## amorphous InGaZnO4, In atom (bonded to 5 O and 1 H; to 6 O without the defect; 2.14 Å from the defect) at an O vacancy holding two H (charge +2; as one H on metal and a hydroxyl; the missing O was bonded to 2 In and 1 Ga; nearest metals Ga at 1.8 Å, In at 2.1 Å, In at 3.0 Å, Ga at 3.7 Å and Ga at 3.7 Å)
LAK on r2SCAN geometries results
remark: such values missed their lab check, which had only other elements; a learned potential made the glass
quadrupole coupling C_Q of ¹¹⁵In: -302 MHz